With WC, we obtain for SnCdHg2Se4 (#121) an electron effective mass m* of 0.24 m_e. With DFT (r2SCAN), we obtain for K2AsOF5 (#107) an electron effective mass m* of 0.82 m_e. With DFT (r2SCAN), we obtain for KSr2BiO5 (#71) an electron effective mass m* of 0.58 m_e. With DFT-PBEsol, we obtain for Zn4In2AsPN8 (#6) an electron effective mass m* of 0.19 m_e. With DFT (LDA), we obtain for a two-dimensional structure of SnTeS4 (#12) (5-layer stack) an electron effective mass m* of 0.37 m_e. With rev-vdW-DF2, we obtain for Bi6Se2S4Te3 (#8) an electron effective mass m* of 0.20 m_e. With TASK, we obtain for LiLuTe2 (P-3m1) an electron effective mass m* of 0.48 m_e. With DFT-PBEsol, we obtain for LiScIrSb (F-43m) an electron effective mass m* of 0.84 m_e. Calculations on Rb3Li3Zn2CdS6 (#22) with PBEsol+D3 yield an electron effective mass m* of 0.24 m_e. With HSE06+D3, we obtain for Al2Se5 (#12) an electron effective mass m* of 0.28 m_e. Calculations on CuAg3Zn2Si2S8 (#5) with DFT-PBEsol yield an electron effective mass m* of 0.19 m_e. With DFT-PBEsol, we obtain for InGaAl4SbAs5 (Cm) an electron effective mass m* of 0.06 m_e.